We ran GGA-PBE on chalcopyrite MgSiN2 in I-42d (-0.75% axial strain in the [110] direction) and found that its volume is 10.8 Å³/atom. We ran non-SCC DFTB (tight binding) on alpha-cristobalite SiO2 in P41212 (+1.12% shear strain between [110] and [001]) and found that its energy relative to the unstrained cell is 0.375 meV/atom and its shear stress is 0.795 GPa.